First-principles data

Formula  Symmetry  Functional  Energy of formation [eV/atom]
F3 Hg3 O2 Tl1  #166  r2SCAN+rVV10  -1.15
Ba$_2$Y$_2$Mn$_4$O$_{11}$ (barium yttrium manganese oxide)  #65  r2SCAN+U  -2.80
Mn2FeO6  Pc  r2SCAN+U  -1.61
C1 Mn5 Si3  #193  LDA  -0.34
ordered GaAs$_{0.25}$P$_{0.75}$  #121  r2SCAN  -0.50
BiU$_2$N$_2$ (bismuth uranium nitride)  #139  PBE  -1.10
SrY$_2$ThO$_6$ (strontium yttrium thorium oxide)  #156  r2SCAN  -3.65
BaPt$_4$B$_4$ (barium platinum boride)  #87  r2SCAN  -0.46
TaB$_3$ (tantalum boride)  #189  r2SCAN  -0.20
K2LaBiSe4  P2/m  r2SCAN+rVV10  -1.51
CoAuSe2Br4  P21  r2SCAN+rVV10  -0.24
B1 C2 Re6  #194  r2SCAN  -0.14